Relaxed structures from a DFT study of an adatom of Pt on free-standing monolayer 1T-SnSe2

They can include metastable forms and reference structures, such as a clean host or a free molecule. Learned potentials proposed many of the starting structures, and made any amorphous part.

A slab (PtSe72Sn36, charge +2, net moment 2 μB), relaxed in HSE06:
109
Lattice="22.9362 0 0 -11.4681 19.8634 0 0 0 19" pbc="T T F"
Se 2.073 1.2 7.787
Se 20.861 1.2 7.793
Se 11.467 17.471 7.779
Se 5.759 1.108 7.959
Se 9.565 1.105 7.985
Se 13.374 1.105 7.99
Se 17.177 1.107 7.967
Se -0.001 4.419 7.998
Se 3.836 4.436 7.966
Se 7.656 4.421 7.971
Se 11.47 4.415 7.981
Se 15.282 4.42 7.977
Se 19.1 4.435 7.972
Se -1.908 7.725 8.017
Se 1.907 7.726 8.015
Se 5.736 7.73 7.99
Se 9.558 7.723 7.978
Se 13.38 7.722 7.98
Se 17.2 7.729 7.993
Se -3.819 11.034 8.011
Se 0 11.034 8.022
Se 3.819 11.036 8.013
Se 7.641 11.029 7.985
Se 11.468 11.022 7.964
Se 15.296 11.027 7.983
Se -5.729 14.347 8
Se -1.909 14.344 8.015
Se 1.911 14.345 8.018
Se 5.73 14.348 8.006
Se 9.545 14.324 7.955
Se 13.391 14.323 7.951
Se -7.641 17.657 7.98
Se -3.821 17.654 8.001
Se 0.002 17.655 8.008
Se 3.823 17.654 8.008
Se 7.641 17.657 7.988
Sn 0 0.001 8.575
Sn 5.766 3.329 9.527
Sn 9.567 3.317 9.548
Sn 17.17 3.329 9.535
Sn -1.951 3.395 9.528
Sn 1.951 3.394 9.524
Sn 7.656 6.628 9.549
Sn 11.468 6.622 9.547
Sn 9.557 9.92 9.544
Sn 13.38 9.92 9.544
Sn -7.624 13.21 9.548
Sn 11.468 13.205 9.517
Sn -9.504 16.476 9.506
Sn 9.504 16.476 9.511
Sn -7.553 19.857 9.513
Sn 7.553 19.857 9.522
Sn 7.684 -0.001 9.552
Sn 11.468 0 9.563
Sn 15.253 -0.001 9.56
Sn 13.369 3.317 9.552
Sn 15.281 6.628 9.553
Sn -3.841 6.656 9.566
Sn 0 6.666 9.591
Sn 3.841 6.655 9.562
Sn -5.734 9.932 9.565
Sn -1.911 9.945 9.587
Sn 1.912 9.945 9.587
Sn 5.734 9.932 9.565
Sn -3.811 13.236 9.578
Sn 0 13.242 9.588
Sn 3.811 13.236 9.582
Sn 7.625 13.21 9.552
Sn -5.695 16.531 9.571
Sn -1.899 16.546 9.577
Sn 1.9 16.546 9.581
Sn 5.696 16.531 9.58
Se 11.47 15.493 11.049
Pt 0.001 -0.001 11.123
Se 3.787 2.183 11.059
Se 7.633 2.204 11.106
Se 11.467 2.208 11.121
Se 15.303 2.205 11.113
Se 19.15 2.184 11.066
Se -1.916 5.53 11.141
Se 1.918 5.528 11.137
Se 5.728 5.506 11.111
Se 9.554 5.516 11.113
Se 13.381 5.517 11.115
Se 17.208 5.508 11.116
Se -3.827 8.832 11.145
Se 3.828 8.831 11.144
Se 7.649 8.829 11.119
Se 11.468 8.833 11.11
Se 15.288 8.83 11.12
Se -5.736 12.138 11.135
Se 5.736 12.137 11.138
Se 9.564 12.152 11.102
Se 13.374 12.153 11.1
Se -7.638 15.441 11.12
Se -3.817 15.447 11.146
Se 7.64 15.44 11.126
Se -5.721 18.757 11.123
Se -1.91 18.762 11.136
Se 1.908 18.762 11.14
Se 5.722 18.757 11.132
Se 0.001 2.39 11.221
Se 0 8.838 11.16
Se -1.913 12.141 11.154
Se 1.912 12.141 11.155
Se 3.816 15.446 11.152
Se -0.001 15.451 11.151
Se -9.398 18.666 11.207
Se 9.4 18.666 11.213

A slab (PtSe72Sn36, charge +1, net moment 1 μB), relaxed in HSE06:
109
Lattice="22.9362 0 0 -11.4681 19.8634 0 0 0 19" pbc="T T F"
Se 2.066 1.204 7.788
Se 20.851 1.204 7.826
Se 11.459 17.473 7.787
Se 3.848 4.433 7.923
Se 7.665 4.407 7.943
Se 1.901 7.74 7.937
Se 5.747 7.727 7.917
Se 9.575 7.715 7.937
Se 3.812 11.042 7.926
Se 7.651 11.023 7.917
Se 11.485 11.022 7.944
Se 5.716 14.347 7.937
Se 9.553 14.314 7.923
Se 5.737 1.094 7.98
Se 9.558 1.098 7.984
Se 13.387 1.101 7.998
Se 17.212 1.091 8.026
Se -0.011 4.441 7.979
Se 11.489 4.403 7.972
Se 15.315 4.401 8.003
Se 19.13 4.412 8.027
Se -1.923 7.734 7.988
Se 13.4 7.713 7.972
Se 17.209 7.72 7.999
Se -3.833 11.045 7.991
Se -0.018 11.047 7.963
Se 15.297 11.037 7.985
Se 13.389 14.348 7.98
Se -5.742 14.357 8.007
Se -1.929 14.356 7.989
Se 1.892 14.356 7.963
Se -7.648 17.658 8.014
Se -3.837 17.658 8.007
Se -0.013 17.661 7.991
Se 3.809 17.662 7.988
Se 7.616 17.653 7.978
Sn 22.932 0.002 8.596
Sn 5.763 3.327 9.51
Sn 9.572 3.313 9.531
Sn 1.959 3.42 9.497
Sn 7.66 6.625 9.496
Sn 11.479 6.615 9.523
Sn 0.006 6.672 9.538
Sn 3.841 6.669 9.488
Sn 1.91 9.949 9.503
Sn 5.731 9.934 9.481
Sn 9.561 9.918 9.496
Sn 13.386 9.918 9.532
Sn -1.915 9.95 9.546
Sn -0.008 13.247 9.534
Sn 3.807 13.235 9.503
Sn 7.613 13.203 9.488
Sn 11.469 13.209 9.511
Sn 1.894 16.547 9.545
Sn 5.694 16.523 9.539
Sn 9.486 16.456 9.496
Sn 3.864 0.001 9.562
Sn 7.662 0.001 9.562
Sn 11.466 -0.001 9.557
Sn 13.388 3.309 9.558
Sn 17.207 3.308 9.585
Sn -1.897 3.375 9.6
Sn -3.824 6.647 9.575
Sn 15.297 6.615 9.558
Sn -5.733 9.934 9.557
Sn -7.637 13.228 9.563
Sn -3.824 13.245 9.563
Sn -9.537 16.517 9.561
Sn -5.722 16.546 9.587
Sn -1.914 16.553 9.563
Sn 7.597 19.82 9.598
Sn 3.8 19.853 9.574
Pt 22.76 0.103 11.113
Se 3.807 2.231 11.057
Se 7.644 2.221 11.096
Se 11.469 2.209 11.112
Se 15.301 2.198 11.135
Se 19.171 2.174 11.128
Se 5.737 5.532 11.055
Se 9.556 5.524 11.079
Se 13.38 5.517 11.11
Se 17.216 5.514 11.136
Se -1.896 5.571 11.141
Se 1.957 5.595 11.074
Se -3.82 8.847 11.127
Se 7.643 8.83 11.052
Se 11.463 8.826 11.079
Se 15.29 8.827 11.113
Se 0.012 8.857 11.097
Se 3.836 8.851 11.057
Se -5.736 12.137 11.128
Se -1.909 12.146 11.114
Se 1.912 12.138 11.08
Se 5.722 12.116 11.058
Se 9.546 12.13 11.056
Se 13.367 12.134 11.097
Se -7.645 15.44 11.14
Se -3.82 15.448 11.138
Se -0.005 15.444 11.114
Se 3.803 15.425 11.097
Se 7.601 15.372 11.074
Se 11.441 15.452 11.057
Se -9.514 18.735 11.142
Se 1.897 18.749 11.127
Se 5.697 18.72 11.14
Se -5.725 18.764 11.14
Se -1.911 18.763 11.128
Se 0.129 2.481 11.213
Se 9.387 18.512 11.21

A slab (PtSe72Sn36), relaxed in HSE06:
109
Lattice="22.9362 0 0 -11.4681 19.8634 0 0 0 19" pbc="T T F"
Se 2.066 1.201 7.808
Se 20.86 1.2 7.827
Se 11.462 17.476 7.807
Se 5.734 1.096 7.986
Se 9.561 1.103 7.965
Se 13.387 1.104 7.983
Se 17.203 1.097 8.022
Se 3.812 4.42 7.999
Se 7.638 4.408 7.971
Se 11.475 4.41 7.969
Se 15.306 4.406 7.996
Se 19.121 4.416 8.024
Se -0.005 4.463 8.001
Se -1.916 7.735 7.989
Se 1.909 7.739 7.982
Se 5.732 7.724 7.972
Se 9.558 7.725 7.964
Se 13.388 7.722 7.97
Se 17.206 7.717 7.985
Se -3.819 11.031 7.964
Se -0.001 11.037 7.969
Se 3.818 11.038 7.97
Se 7.646 11.038 7.973
Se 11.47 11.045 7.974
Se 15.293 11.032 7.967
Se -5.721 14.334 7.958
Se -1.905 14.341 7.956
Se 1.909 14.345 7.969
Se 5.722 14.341 7.982
Se 13.385 14.35 7.989
Se 9.547 14.352 7.999
Se -7.605 17.633 7.968
Se 7.601 17.637 7.999
Se -3.806 17.65 7.956
Se 0.006 17.654 7.962
Se 3.812 17.655 7.988
Sn -0.002 0.001 8.645
Sn 9.558 3.311 9.529
Sn 13.38 3.311 9.547
Sn 7.648 6.62 9.529
Sn 11.47 6.62 9.525
Sn 15.291 6.62 9.548
Sn -5.729 9.934 9.533
Sn -1.913 9.942 9.538
Sn 1.911 9.942 9.538
Sn 5.73 9.934 9.533
Sn 9.559 9.93 9.531
Sn 13.38 9.93 9.531
Sn -7.622 13.228 9.536
Sn -3.814 13.237 9.52
Sn -0.001 13.243 9.524
Sn 3.814 13.238 9.538
Sn -5.703 16.535 9.529
Sn -1.903 16.548 9.519
Sn 1.902 16.549 9.537
Sn -3.798 19.85 9.533
Sn 0.001 19.858 9.532
Sn 5.733 3.309 9.554
Sn 17.204 3.309 9.589
Sn -1.907 3.371 9.598
Sn 1.908 3.37 9.579
Sn -3.825 6.647 9.57
Sn 3.824 6.647 9.551
Sn -0.001 6.657 9.565
Sn 7.624 13.228 9.552
Sn 11.469 13.244 9.557
Sn -9.502 16.527 9.561
Sn 5.704 16.536 9.565
Sn 9.503 16.526 9.578
Sn -7.594 19.83 9.561
Sn 7.596 19.83 9.595
Sn 3.799 19.852 9.568
Pt 0.005 -0.001 11.136
Se 3.81 2.194 11.099
Se 7.654 2.203 11.095
Se 11.463 2.206 11.095
Se 15.278 2.207 11.126
Se 19.132 2.196 11.13
Se 5.741 5.522 11.101
Se 9.561 5.518 11.088
Se 13.373 5.521 11.101
Se 17.196 5.528 11.127
Se -1.927 5.595 11.142
Se 1.933 5.592 11.128
Se 3.833 8.849 11.105
Se 7.648 8.826 11.09
Se 11.47 8.824 11.089
Se 15.29 8.833 11.097
Se -3.833 8.855 11.113
Se -0.001 8.86 11.113
Se -5.721 12.126 11.095
Se -1.911 12.146 11.093
Se 1.905 12.143 11.099
Se 5.721 12.12 11.105
Se 9.556 12.13 11.103
Se 13.387 12.134 11.098
Se -7.585 15.398 11.105
Se -3.801 15.437 11.088
Se -0.006 15.447 11.092
Se 3.795 15.435 11.112
Se 7.592 15.395 11.128
Se 11.474 15.469 11.101
Se -5.658 18.734 11.104
Se 5.66 18.735 11.14
Se -1.893 18.755 11.093
Se 1.884 18.756 11.111
Se 0.007 2.422 11.193
Se 9.376 18.649 11.189
Se -9.365 18.651 11.169

A slab (PtSe72Sn36, net moment 2 μB), relaxed in HSE06:
109
Lattice="22.9362 0 0 -11.4681 19.8634 0 0 0 19" pbc="T T F"
Se 2.106 1.215 7.815
Se 20.852 1.212 7.784
Se 11.475 17.451 7.788
Se 15.272 4.407 7.945
Se 19.09 4.422 7.922
Se -1.893 7.746 7.933
Se 13.371 7.719 7.939
Se 17.182 7.731 7.918
Se -3.812 11.04 7.926
Se 11.453 11.022 7.948
Se 15.287 11.013 7.918
Se -5.706 14.35 7.933
Se 13.374 14.321 7.925
Se 5.716 1.096 8.016
Se 9.56 1.105 7.991
Se 13.372 1.101 7.983
Se 17.211 1.097 7.981
Se 0.01 4.444 7.975
Se 3.806 4.401 8.018
Se 7.625 4.402 7.997
Se 11.45 4.395 7.97
Se 1.915 7.74 7.981
Se 5.737 7.726 7.993
Se 9.532 7.718 7.971
Se 0.02 11.039 7.96
Se 3.835 11.045 7.991
Se 7.64 11.029 7.986
Se -1.897 14.358 7.959
Se 1.937 14.359 7.989
Se 5.735 14.363 8.01
Se 9.556 14.357 7.986
Se -7.615 17.649 7.976
Se -3.807 17.65 7.979
Se 3.838 17.646 8.008
Se 0.016 17.66 7.989
Se 7.646 17.655 8.023
Sn 0.009 0.005 8.599
Sn 13.366 3.312 9.532
Sn 17.175 3.326 9.512
Sn -1.955 3.412 9.496
Sn 11.459 6.615 9.524
Sn 15.279 6.624 9.499
Sn -3.839 6.664 9.488
Sn -0.005 6.669 9.533
Sn -5.731 9.932 9.482
Sn -1.909 9.946 9.501
Sn 1.917 9.947 9.542
Sn 9.552 9.918 9.534
Sn 13.376 9.919 9.499
Sn -7.616 13.206 9.488
Sn -3.808 13.235 9.5
Sn 0.009 13.246 9.531
Sn 11.468 13.21 9.516
Sn -9.49 16.464 9.499
Sn -5.694 16.523 9.533
Sn -1.895 16.548 9.539
Sn 11.47 0 9.553
Sn 15.279 0.001 9.562
Sn 19.081 0.001 9.566
Sn 5.729 3.308 9.578
Sn 9.549 3.308 9.553
Sn 1.895 3.367 9.592
Sn 3.824 6.64 9.567
Sn 7.64 6.615 9.554
Sn 5.736 9.932 9.556
Sn 3.826 13.244 9.564
Sn 7.642 13.231 9.566
Sn 5.723 16.546 9.595
Sn 9.543 16.525 9.571
Sn 1.916 16.554 9.563
Sn -7.602 19.822 9.591
Sn -3.804 19.854 9.565
Pt 0.173 0.099 11.121
Se 3.772 2.177 11.121
Se 7.637 2.209 11.13
Se 11.466 2.209 11.11
Se 15.291 2.233 11.099
Se 19.127 2.233 11.059
Se 5.733 5.509 11.132
Se 9.549 5.513 11.108
Se 13.387 5.519 11.081
Se 17.191 5.527 11.059
Se -1.944 5.591 11.074
Se 1.885 5.567 11.136
Se 3.822 8.849 11.123
Se 7.647 8.825 11.112
Se 11.474 8.833 11.082
Se 15.294 8.83 11.054
Se -3.835 8.855 11.058
Se -0.01 8.857 11.093
Se -5.716 12.113 11.057
Se -1.918 12.134 11.078
Se 1.915 12.14 11.113
Se 5.732 12.131 11.13
Se 9.579 12.125 11.103
Se 13.383 12.122 11.061
Se -7.596 15.382 11.074
Se -3.802 15.425 11.091
Se 3.817 15.446 11.141
Se 11.499 15.449 11.063
Se 0.003 15.451 11.111
Se 7.645 15.45 11.148
Se -5.702 18.712 11.134
Se -1.893 18.747 11.12
Se 1.904 18.761 11.127
Se 5.733 18.76 11.146
Se -0.127 2.48 11.214
Se -9.382 18.516 11.216
Se 9.506 18.734 11.159

A slab (PtSe72Sn36, charge -1, net moment 1 μB), relaxed in r2SCAN+rVV10:
109
Lattice="22.8928 0 0 -11.4464 19.8258 0 0 0 19" pbc="T T F"
Se 2.083 1.204 7.792
Se 20.808 1.202 7.794
Se 11.445 17.421 7.79
Se 5.721 1.102 7.99
Se 9.549 1.111 7.971
Se 13.347 1.111 7.973
Se 17.175 1.101 7.994
Se 3.814 4.401 7.992
Se 7.626 4.401 7.983
Se 11.448 4.393 7.974
Se 15.269 4.401 7.984
Se 19.079 4.401 7.992
Se 0 4.454 7.977
Se -1.902 7.724 7.967
Se 1.905 7.724 7.968
Se 5.737 7.711 7.972
Se 9.53 7.714 7.973
Se 13.366 7.714 7.972
Se 17.158 7.711 7.971
Se -3.813 11.013 7.958
Se 0.002 11.007 7.955
Se 3.816 11.014 7.961
Se 7.636 11.001 7.97
Se 11.448 11.02 7.979
Se 15.259 11 7.967
Se -5.706 14.313 7.961
Se -1.911 14.321 7.952
Se 1.915 14.322 7.955
Se 5.71 14.314 7.966
Se 9.541 14.322 7.988
Se 13.353 14.321 7.985
Se -7.586 17.598 7.97
Se -3.802 17.612 7.963
Se 0.002 17.622 7.96
Se 3.806 17.613 7.967
Se 7.589 17.6 7.977
Sn 0.001 0.001 8.615
Sn -5.72 9.914 9.543
Sn -1.908 9.921 9.538
Sn 1.91 9.92 9.539
Sn 5.722 9.913 9.545
Sn -3.808 13.212 9.534
Sn 0.001 13.217 9.528
Sn 3.81 13.212 9.538
Sn -1.899 16.518 9.535
Sn 1.901 16.518 9.538
Sn 0.001 19.822 9.545
Sn 5.723 3.303 9.577
Sn 9.54 3.305 9.555
Sn 13.354 3.305 9.557
Sn 17.17 3.304 9.578
Sn -1.907 3.364 9.577
Sn 1.908 3.362 9.577
Sn -3.818 6.632 9.56
Sn 0.001 6.642 9.558
Sn 3.82 6.631 9.561
Sn 7.634 6.607 9.555
Sn 11.448 6.608 9.551
Sn 15.261 6.608 9.555
Sn 9.541 9.91 9.553
Sn 13.354 9.91 9.552
Sn -7.611 13.201 9.554
Sn 7.614 13.201 9.559
Sn 11.447 13.217 9.572
Sn -9.486 16.491 9.569
Sn -5.692 16.504 9.55
Sn 5.695 16.504 9.557
Sn 9.488 16.491 9.575
Sn -7.578 19.794 9.573
Sn -3.792 19.816 9.559
Sn 3.795 19.817 9.562
Sn 7.581 19.795 9.58
Pt 0.004 -0.001 11.117
Se 3.797 2.189 11.129
Se 7.638 2.21 11.138
Se 11.447 2.2 11.128
Se 15.256 2.211 11.14
Se 19.097 2.192 11.132
Se 5.735 5.508 11.138
Se 9.534 5.503 11.132
Se 13.361 5.504 11.133
Se 17.16 5.508 11.139
Se -1.911 5.575 11.146
Se 1.912 5.575 11.146
Se -3.821 8.838 11.127
Se 0 8.838 11.124
Se 3.823 8.838 11.129
Se 7.631 8.812 11.126
Se 11.448 8.819 11.13
Se 15.264 8.813 11.125
Se -5.702 12.097 11.124
Se -1.911 12.114 11.113
Se 1.912 12.114 11.115
Se 5.705 12.097 11.127
Se 9.545 12.105 11.135
Se 13.352 12.106 11.133
Se -7.572 15.382 11.138
Se -3.792 15.406 11.119
Se 0 15.424 11.114
Se 3.793 15.406 11.124
Se 7.575 15.382 11.144
Se 11.448 15.441 11.125
Se -5.661 18.691 11.141
Se -1.88 18.715 11.127
Se 1.883 18.716 11.129
Se 5.664 18.692 11.147
Se 0.001 2.409 11.209
Se -9.357 18.617 11.204
Se 9.362 18.619 11.21

A slab (PtSe72Sn36, charge -2), relaxed in r2SCAN+rVV10:
109
Lattice="22.8928 0 0 -11.4464 19.8258 0 0 0 19" pbc="T T F"
Se 2.092 1.207 7.79
Se 20.798 1.208 7.793
Se 11.447 17.407 7.787
Se -1.92 14.322 7.945
Se 1.924 14.322 7.948
Se 5.708 1.105 7.981
Se 9.56 1.115 7.958
Se 13.34 1.115 7.962
Se 17.188 1.105 7.99
Se 3.813 4.389 7.987
Se 7.625 4.4 7.975
Se 11.45 4.378 7.963
Se 15.273 4.399 7.981
Se 19.083 4.387 7.994
Se 0.001 4.454 7.98
Se -1.892 7.725 7.969
Se 1.895 7.726 7.968
Se 5.746 7.715 7.967
Se 9.519 7.719 7.964
Se 13.379 7.718 7.966
Se 17.15 7.714 7.97
Se -3.812 11.009 7.959
Se 0.002 10.993 7.953
Se 3.814 11.011 7.961
Se 7.635 10.986 7.965
Se 11.448 11.018 7.975
Se 15.261 10.985 7.963
Se -5.698 14.316 7.955
Se 5.701 14.317 7.961
Se 9.551 14.324 7.983
Se 13.343 14.325 7.981
Se -7.588 17.597 7.969
Se -3.804 17.599 7.952
Se 0.003 17.618 7.951
Se 3.809 17.599 7.96
Se 7.589 17.596 7.975
Sn -0.001 -0.002 8.612
Sn 9.542 3.303 9.545
Sn 13.355 3.303 9.549
Sn 7.635 6.605 9.549
Sn 11.448 6.605 9.543
Sn -5.72 9.911 9.543
Sn -1.907 9.918 9.54
Sn 1.91 9.918 9.54
Sn 5.723 9.911 9.544
Sn 9.542 9.907 9.549
Sn 13.354 9.907 9.549
Sn -3.808 13.21 9.531
Sn 0.001 13.214 9.524
Sn 3.81 13.209 9.536
Sn -5.692 16.502 9.546
Sn -1.899 16.516 9.526
Sn 1.902 16.516 9.531
Sn -3.792 19.816 9.548
Sn 0.002 19.821 9.534
Sn 5.725 3.301 9.57
Sn 17.172 3.301 9.579
Sn -1.905 3.36 9.583
Sn 1.909 3.36 9.576
Sn -3.818 6.628 9.564
Sn 0.002 6.64 9.563
Sn 3.821 6.628 9.561
Sn 15.261 6.605 9.554
Sn -7.612 13.199 9.551
Sn 7.615 13.199 9.556
Sn 11.448 13.214 9.568
Sn -9.487 16.491 9.57
Sn 5.694 16.501 9.554
Sn 9.489 16.489 9.572
Sn -7.58 19.793 9.572
Sn 3.796 19.815 9.557
Sn 7.583 19.792 9.579
Se 3.801 2.189 11.127
Se 7.64 2.218 11.13
Se 11.447 2.197 11.118
Se 15.254 2.219 11.138
Se 19.097 2.188 11.135
Se 5.747 5.498 11.136
Se 9.524 5.493 11.126
Se 13.37 5.494 11.129
Se 17.149 5.5 11.142
Se 1.904 5.569 11.15
Se -3.821 8.845 11.131
Se 0.002 8.837 11.127
Se 3.824 8.844 11.13
Se 7.633 8.808 11.123
Se 11.448 8.826 11.128
Se 15.263 8.81 11.124
Se -5.695 12.093 11.123
Se -1.92 12.109 11.113
Se 1.92 12.108 11.115
Se 5.697 12.091 11.127
Se 9.555 12.097 11.133
Se 13.342 12.098 11.132
Se -7.569 15.391 11.138
Se -3.791 15.405 11.113
Se -0.001 15.433 11.108
Se 3.792 15.404 11.119
Se 7.572 15.39 11.144
Se 11.449 15.437 11.123
Se -5.667 18.682 11.138
Se -1.873 18.709 11.117
Se 1.874 18.709 11.122
Se 5.67 18.68 11.146
Pt -11.445 19.824 11.117
Se 0.006 2.407 11.213
Se -1.899 5.571 11.153
Se -9.356 18.616 11.207
Se 9.363 18.615 11.21

A slab (PtSe72Sn36, charge -2, net moment 2 μB), relaxed in r2SCAN+rVV10:
109
Lattice="22.8928 0 0 -11.4464 19.8258 0 0 0 19" pbc="T T F"
Se 2.082 1.202 7.785
Se 20.814 1.201 7.798
Se 11.446 17.423 7.787
Se -3.82 11.016 7.945
Se 0.011 11.013 7.948
Se -5.708 14.305 7.949
Se -1.906 14.318 7.943
Se 1.915 14.311 7.948
Se -3.796 17.617 7.948
Se -0.003 17.627 7.944
Se 5.723 1.1 7.976
Se 9.546 1.1 7.95
Se 13.351 1.108 7.956
Se 17.175 1.093 7.986
Se 3.818 4.409 7.983
Se 7.615 4.407 7.965
Se 11.455 4.405 7.951
Se 15.261 4.407 7.965
Se 19.088 4.407 7.985
Se -0.008 4.454 7.977
Se -1.904 7.716 7.959
Se 1.905 7.723 7.964
Se 5.732 7.703 7.961
Se 9.53 7.716 7.958
Se 13.36 7.704 7.952
Se 17.163 7.711 7.957
Se 3.81 11.018 7.956
Se 7.643 11.012 7.961
Se 11.438 11.028 7.966
Se 15.267 11.01 7.952
Se 5.712 14.316 7.965
Se 9.538 14.316 7.984
Se 13.356 14.32 7.978
Se -7.591 17.6 7.956
Se 3.813 17.618 7.959
Se 7.587 17.607 7.978
Sn 0.006 -0.002 8.625
Sn 11.449 -0.002 9.528
Sn 9.542 3.306 9.536
Sn 13.352 3.307 9.538
Sn 7.636 6.607 9.541
Sn 11.448 6.608 9.532
Sn 15.259 6.61 9.539
Sn -5.72 9.913 9.53
Sn -1.909 9.923 9.531
Sn 1.91 9.921 9.536
Sn 5.725 9.913 9.538
Sn 9.543 9.91 9.542
Sn 13.355 9.911 9.537
Sn -7.607 13.199 9.544
Sn -3.806 13.211 9.525
Sn 0.002 13.217 9.523
Sn 3.811 13.212 9.536
Sn -5.688 16.502 9.541
Sn -1.897 16.517 9.524
Sn 1.899 16.518 9.53
Sn -3.787 19.815 9.543
Sn 5.727 3.303 9.563
Sn 17.164 3.308 9.566
Sn -1.91 3.363 9.582
Sn 1.907 3.362 9.573
Sn -3.82 6.633 9.551
Sn -0.002 6.643 9.556
Sn 3.822 6.631 9.555
Sn 7.615 13.202 9.555
Sn 11.45 13.216 9.565
Sn -9.479 16.488 9.562
Sn 5.693 16.507 9.555
Sn 9.489 16.494 9.575
Sn -7.571 19.791 9.562
Sn 3.793 19.819 9.551
Sn 7.58 19.799 9.583
Se 3.802 2.187 11.118
Se 7.634 2.2 11.124
Se 11.455 2.195 11.112
Se 15.245 2.205 11.129
Se 19.095 2.194 11.131
Se 5.736 5.507 11.128
Se 9.539 5.513 11.117
Se 13.357 5.506 11.115
Se 17.16 5.521 11.129
Se -1.919 5.576 11.143
Se 1.914 5.578 11.141
Se -3.826 8.832 11.119
Se 0.007 8.837 11.122
Se 3.817 8.832 11.125
Se 7.641 8.806 11.118
Se 11.442 8.809 11.118
Se 15.274 8.809 11.113
Se -5.704 12.094 11.113
Se -1.906 12.124 11.109
Se 1.91 12.115 11.111
Se 5.706 12.104 11.125
Se 9.546 12.106 11.129
Se 13.359 12.116 11.126
Se -7.571 15.37 11.132
Se -3.781 15.401 11.112
Se -0.005 15.416 11.108
Se 3.797 15.403 11.122
Se 7.573 15.38 11.142
Se 11.454 15.441 11.12
Se -5.649 18.699 11.132
Se -1.879 18.72 11.112
Se 1.884 18.725 11.118
Se 5.658 18.7 11.144
Pt -11.441 19.823 11.124
Se -0.001 2.411 11.213
Se -9.353 18.618 11.191
Se 9.358 18.622 11.215

A slab (PtSe72Sn36, charge -2), relaxed in r2SCAN+rVV10:
109
Lattice="22.8928 0 0 -11.4464 19.8258 0 0 0 19" pbc="T T F"
Se 2.093 1.209 7.785
Se 20.796 1.212 7.785
Se 11.446 17.412 7.792
Se -0.001 11.001 7.94
Se -1.923 14.329 7.941
Se 1.921 14.328 7.941
Se -0.001 17.627 7.95
Se 5.708 1.107 7.982
Se 9.558 1.121 7.96
Se 13.335 1.122 7.962
Se 17.183 1.108 7.985
Se 3.813 4.393 7.978
Se 7.627 4.406 7.974
Se 11.447 4.386 7.967
Se 15.265 4.406 7.978
Se 19.078 4.394 7.983
Se -0.001 4.455 7.966
Se -1.897 7.731 7.953
Se 1.895 7.732 7.951
Se 5.748 7.721 7.96
Se 9.519 7.724 7.967
Se 13.373 7.723 7.969
Se 17.143 7.72 7.963
Se -3.819 11.016 7.951
Se 3.816 11.017 7.951
Se 7.637 10.991 7.963
Se 11.446 11.021 7.979
Se 15.255 10.99 7.964
Se -5.704 14.322 7.956
Se 5.701 14.322 7.956
Se 9.551 14.329 7.986
Se 13.342 14.33 7.988
Se -7.595 17.603 7.974
Se -3.808 17.606 7.954
Se 3.806 17.606 7.955
Se 7.591 17.602 7.973
Sn -0.004 0.007 8.615
Sn 11.446 0.002 9.536
Sn 9.54 3.309 9.549
Sn -0.001 6.645 9.544
Sn 3.819 6.632 9.548
Sn 7.633 6.61 9.55
Sn 11.446 6.61 9.549
Sn -5.724 9.915 9.538
Sn -1.91 9.922 9.526
Sn 1.908 9.922 9.526
Sn 5.722 9.915 9.538
Sn -3.812 13.215 9.526
Sn -0.001 13.22 9.515
Sn 3.809 13.215 9.528
Sn -5.696 16.507 9.548
Sn -1.903 16.522 9.525
Sn 1.901 16.521 9.526
Sn 5.693 16.507 9.549
Sn -3.795 19.822 9.549
Sn 5.724 3.306 9.565
Sn 13.352 3.309 9.552
Sn 17.168 3.307 9.57
Sn -1.908 3.365 9.569
Sn 1.906 3.366 9.566
Sn -3.821 6.632 9.551
Sn 15.258 6.61 9.553
Sn 9.539 9.912 9.553
Sn 13.352 9.911 9.554
Sn -7.616 13.204 9.553
Sn 7.613 13.204 9.553
Sn 11.446 13.217 9.571
Sn -9.49 16.497 9.578
Sn 9.486 16.495 9.575
Sn -7.583 19.798 9.575
Sn 3.794 19.822 9.553
Sn 7.582 19.798 9.574
Pt -0.003 0.005 11.12
Se 3.796 2.197 11.12
Se 7.636 2.225 11.132
Se 11.445 2.202 11.121
Se 15.254 2.225 11.136
Se 19.096 2.196 11.124
Se 5.741 5.504 11.13
Se 9.521 5.5 11.129
Se 13.369 5.5 11.132
Se 17.149 5.505 11.135
Se -1.899 5.577 11.137
Se 1.899 5.576 11.135
Se -3.821 8.848 11.119
Se 0 8.842 11.11
Se 3.819 8.847 11.118
Se 7.628 8.813 11.122
Se 11.445 8.831 11.132
Se 15.264 8.814 11.124
Se -5.696 12.097 11.12
Se -1.92 12.112 11.102
Se 1.917 12.112 11.102
Se 5.694 12.096 11.12
Se 9.551 12.102 11.136
Se 13.34 12.102 11.137
Se -7.569 15.396 11.142
Se -3.791 15.408 11.112
Se -0.002 15.436 11.102
Se 3.79 15.408 11.113
Se 7.567 15.395 11.142
Se 11.444 15.441 11.127
Se -5.669 18.687 11.14
Se -1.877 18.714 11.118
Se 1.874 18.714 11.119
Se 5.668 18.685 11.141
Se 0.001 2.413 11.204
Se -9.36 18.623 11.215
Se 9.358 18.622 11.212
